TaN, (10-10) film, about 8 Å thick; WC; WF 3.99 eV